DFT results

| crystal | space group | system | method | remark | result |
|---|---|---|---|---|---|
| interstitially incorporated Co in amorphous TeO2 | - | most stable site in each amorphous cell, cell-averaged | DD-PBE0 on r2SCAN geometries | not checked against measurements; a learned potential made the glass | (2+/3+) CTL above the VBM 0.90 eV; (0/2+) CTL above the VBM 2.53 eV |
| HfZrO4 | P21 | Pt on Zr's site, an ordered alloy | r2SCAN with HSE06 band edges | spin-orbit coupling matters here, and is left out; less sure for a partly filled d or f shell; the carriers may be the host's own; a charge may not be stable; the host's gap may be too narrow | (+/3+) CTL above the VBM 0.66 eV; (+/3+) CTL below the CBM 5.05 eV |
| bixbyite lanthanum oxide | - | Pd substitutional on La, substitutional site 8a, coordination number 6 with O ligands, mean bond length at the site 2.45 Å | HSE06 | less sure for a partly filled d or f shell; r2SCAN misplaces the host's 4f levels; the host's gap may be too narrow | (2−/−) CTL above the VBM 2.64 eV; (2−/−) CTL below the CBM 2.30 eV; (3−/2−) CTL above the VBM 3.08 eV; (3−/2−) CTL below the CBM 1.87 eV |
| ZrSiO4 | I41/amd | Ge on Zr's site | HSE06 | the host's gap may be too narrow | (2−/0) CTL above the VBM 3.76 eV; (2−/0) CTL below the CBM 2.70 eV |